{"formula": "monoclinic HgMoO4", "sg": "#15", "case": "(100) plane strained biaxially by +1.2%", "xc": "r²SCAN", "relative change in the (100) interplanar spacing [%]": -0.850}